DFT results

## MnCoSi(010) surface (Pnma, #62), thickness t = 5.3 Å
LDA results
density of states within about 0.2 eV of the Fermi energy: 0.827 states/eV per atom
spin polarisation near the Fermi level: -36.90 %
largest local spin magnetic moment μ_spin: 2.842 μ_B

## ScInO3 (R-3, #148)
PBEsol results
E_f: -2.6 eV/atom

## tetragonal CuZr2
MS2 results
density of states within about 0.2 eV of the Fermi energy: 0.564 states/eV per atom
mean magnitude of the group velocity on the Fermi surface: 4.192 10⁵ m/s

## PbCdTe2 (R-3m, #166), neutral Cd on the Te site (Cd_{Te}), 28-atom simulation cell
LDA results
density of states within about 0.4 eV of the Fermi energy: 0.253 states/eV per atom

## Zr2SnGeO8 (I-42m, #121)
r2SCAN results
bulk elastic modulus: 216 GPa

## ScVS2Se2 (P3m1, #156), neutral S on the Se site (S_{Se}) (next to 3 Sc), 24-atom simulation cell
HSE06 results
total spin magnetic moment of the cell: 3.306 μ_B
largest local spin magnetic moment μ_spin: 1.105 μ_B

## CsAuBr3 perovskite(100) surface (I4/mmm, #139), thickness t = 4.0 Å
revTPSS results
remark: doubtful: it includes the strain energy of another functional's geometry
surface energy γ: 0.1 J m-2

## Sn5S9Se (Cm, #8), freestanding sheet, 1 layer thick
PBE+D3(BJ) results
directionally averaged hole effective mass (harmonic mean): 0.445 mₑ

## SnSiO4 (P-42_1m, #113), neutral Si vacancy defect (Vac_{Si}), 24-atom simulation cell
HSE06 results
calculated largest energy gap near the Fermi level: 2.048 eV
calculated HOMO-LUMO energy gap ΔEHL: 0.320 eV
total spin magnetic moment of the cell: 4 μ_B
largest local spin magnetic moment μ_spin: 0.675 μ_B

## Be3ZnO4 (I-42m, #121), B incorporated on the Be sublattice (B_{Be}) (site 1 of 2), biaxial ε∥ = +0.5% on (001), doping level 1/15
PBEsol results
lattice parameter a: 4.046 Å
c-axis lattice parameter: 7.803 Å
doped-site bond distance d_avg, averaged over the 4 nearest neighbours: 1.509 Å
relative change in mean atomic volume: -0.071 %

## GaAlNP(11-20) surface (R3m, #160), thickness t = 3.5 Å
PBE results
conduction band minimum below the vacuum level: 3.4 eV

## Ga4SeS3 (P3m1, #156), neutral S vacancy defect (Vac_{S}) (site 2 of 3), (0001)-oriented, in-plane biaxial strain of -0.8%, supercell size 32 atoms
PBE0@PBE results
calculated largest energy gap near the Fermi level: 1.541 eV
calculated HOMO-LUMO energy gap ΔEHL: 1.541 eV